Calculated properties

r2SCAN meta-GGA run on Si2CN4 (Aea2, #41), magnesium at an interstitial site (remark: a lower state may be missing) finished: unpaired electrons (charge +2) = 0.0, unpaired electrons (charge +1) = 1
r2SCAN meta-GGA run on amorphous mixed oxide of indium, gallium and zinc in the atomic proportions 2:1:1, O atom (bonded to 2 In and 1 Ga; 2.52 Å from the defect) at an O vacancy holding one H (charge +1; as H on metal; the missing O was bonded to 2 Ga and 1 Zn; nearest metals Ga at 1.8 Å, Zn at 1.9 Å, Ga at 2.6 Å, Ga at 2.7 Å and Ga at 3.7 Å) (remark: not checked against measurements; a learned potential made the glass; without the cell's charged background, about 0.2 eV higher per unit of positive charge; with the core hole its sign may differ) finished: initial-state O 1s binding-energy shift (relative to its element's mean in the defect-free film) = -0.09 eV, initial-state O 1s binding-energy shift (relative to the same atom without the defect) = 0.23 eV
HSE06 hybrid DFT run on wurtzite ZnO, cobalt substitutional on zinc, charge +1, spin 2, about Cs symmetry, nucleus: Zn with 4 O at 1.96 to 2.03 Å, 3.23 Å from the atom with the most spin, mean of 2 alike (remark: the isotropic part lacks core polarization) finished: isotropic ⁶⁷Zn hyperfine coupling a = -0.39 MHz, axial ⁶⁷Zn hyperfine coupling b (A∥ = a + 2b) = 0.20 MHz
r²SCAN+rVV10 run on a free-standing (110) film of 2 cation layers cut from tetragonal (P42/nmc) HfO2, indexed on a 3.6 × 3.6 × 5.2 Å cell, with 2 H2O taken up on each face per 26 Å² cell (remark: this method missed its lab check; the bare film was held to its symmetry) finished: energy change from the bare film (per H2O taken up, negative if favorable) = -2.782 eV
r²SCAN with HSE06 band edges run on YAl3N4 (Cm, #8), chromium substitutional on aluminum, ordered-alloy cell, site 2a, N coordination number 4, mean interatomic distance to these N atoms 1.95 Å (remark: such peaks were too low in GaN; this method missed its lab check on levels) finished: emission peak if radiative (hole capture at charge 0) = 1.37 eV
transition-state theory on HSE06-D3(BJ)//r²SCAN+rVV10 (no better than guessing on published processes) run on Si(100)-(2×1) with H-Si-Si-H dimers versus OH-terminated amorphous SiO2 (4.1 groups/nm²), initial uptake of TiI4 with no inhibitor, precursor pressure of 10 Pa (remark: r2SCAN+rVV10 missed its lab check on sticking probabilities; first steps on ideal surfaces, not a film's selectivity; one patch of a glass that a learned potential made; the limits are for a further step that takes 1 s or no time; the slab has a lower form; this approach missed its lab check on selectivity; uptake on SiO2 may be too low) finished: lower limit of log10 of the uptake rate on H-terminated Si over that on SiO2 (250 °C) = -11.3, lower limit of log10 of the uptake rate on H-terminated Si over that on SiO2 (400 °C) = -8.9, lower limit of log10 of the uptake rate on H-terminated Si over that on SiO2 (550 °C) = -7.1, upper limit of log10 of the uptake rate on H-terminated Si over that on SiO2 (250 °C) = -6.2, upper limit of log10 of the uptake rate on H-terminated Si over that on SiO2 (400 °C) = -4.9, upper limit of log10 of the uptake rate on H-terminated Si over that on SiO2 (550 °C) = -3.8
HSE06+rVV10 on r²SCAN+rVV10 geometries run on one Ni atom on free-standing pristine monolayer GaSe, where it lands, in a periodic sheet of 64 atoms finished: highest filled level relative to the vacuum (on the atom's side) = -6.13 eV, lowest empty level relative to the vacuum (on the atom's side) = -3.55 eV
ωB97M-V/SMD//B3LYP-D4 run on the intermediate in the aqueous cleavage of the Si-Br bond of Si(SiH3)3-Br (a cluster model of silicon after a halogen's etch) by water (helped by HF), 3 further explicit waters, etchant at 1 mol/L, associative path; at this point: adduct finished: Si-Br Wiberg bond order (bond to the leaving group) = 0.29, intrinsic atomic orbital charge on the central Si = 0.32 e, intrinsic atomic orbital charge on the leaving Br = -0.67 e, Si-O Wiberg bond order (new bond) = 0.45
ωB97M(2)//PBE0-D3(BJ) run on gas-phase reaction [InF3]2 → 2 InF3 finished: dissociation enthalpy at 298 K = 199.4 kJ/mol
r²SCAN+rVV10 run on phosphosilicate glass (P/Si molar ratio 0.125, simulated as Si32P4O74), reaction P=O + NH3 → P(NH2)-OH of one molecule with one P=O bond, at one 1.46 Å bond picked as typical, with the attacked P bonded to O at 1.46, O at 1.55, O at 1.57 and O at 1.58 Å, and the double bond's O to 1 P, with the molecule beside it, before it reacts (remark: the glass is a bond-switching model; other bonds change too) finished: distance from the attacked P to the double bond's O = 1.46 Å, distance from the attacked P to the molecule's N = 3.52 Å, distance from the molecule's N to the transferred H = 1.02 Å, distance from the double bond's O to the transferred H = 3.58 Å
RPBE//rev-vdW-DF2 run on decomposition SiH2F2* → SiH2F* + F* over MnP-structured RhSi (011), Si termination, axes b < a < c (remark: not checked against measurements) finished: reaction energy (each species adsorbed separately) = -0.90 eV
ωB97M-V//ωB97X-D3(BJ) run on the gas-phase dissociation YH(OMe)2⁻ → Y(OMe)2 + H⁻ (remark: not checked against measurements) finished: dissociation energy at 0 K = 2.68 eV